Computed values

formula  system  method  remark  electron affinity (EA) [eV]
Sc2SeTe2  sheet  r2SCAN  -  4.9
ordered SnS0.5Se1.5  atomically thin sheet  LDA  doubtful  5.5
PbBr2  sheet, +1.2% biaxial strain in its plane  BLYP  -  4.0
PtTe2  sheet  r2SCAN  -  4.1